Computed values

MnAu9Ag2 (P4/mmm), neutral Au-on-Ag antisite, 24-atom cell by r²SCAN (remark: not the ground state) => mean outward shift of the defect site's first shell of neighbours 0.004 Å, largest shift of a host atom 0.010 Å
monoclinic vanadium manganese bromide V<sub>2</sub>MnBr<sub>6</sub> (C2/m), neutral Mn<sub>V</sub>, relative to the pure elements, supercell of 27 atoms by r2SCAN+rVV10 (remark: not the ground state) => formation energy 0.10 eV
monoclinic Y<sub>4</sub>AsP<sub>2</sub> (P2<sub>1</sub>/m), neutral P<sub>As</sub>, supercell size: 28 atoms by HSE => density of states within about 0.4 eV of the Fermi level 0.455 states/eV per atom
PdNiZnIn (F-43m), (110) surface, 4.3 Å film by DFT-LDA => calculated band gap 0.00 eV